| Crystal | Space group | Theory | Result |
|---|---|---|---|
| CoFeP4O12 | C2/c | r2SCAN+U | magnetic moment per atom 0.00 μB per atom |
| yttrium niobium germanide Y2Nb3Ge4 | No. 14 | r²SCAN | 4d-projected electron count per Y site in the occupied bands 2.2; Y 4d-band center vs. EF (occupied states) -2.33 eV; 4d-projected electron count per Nb site in the occupied bands 4.3; Nb 4d-band center vs. EF (occupied states) -2.05 eV; 4s-projected electron count per Ge site in the occupied bands 1.3; Ge 4s-band center vs. EF (occupied states) -9.00 eV |
| La2AgBi | P4/mmm | r2SCAN+rVV10 | magnetic moment at the La site 0.25 μB |
| K2Sc2UTe6 | C2/m | r2SCAN+rVV10 | nearest-neighbour Sc–Te distance 2.94 Å; nearest-neighbour U–Te distance 3.05 Å; nearest-neighbour K–Te distance 3.46 Å |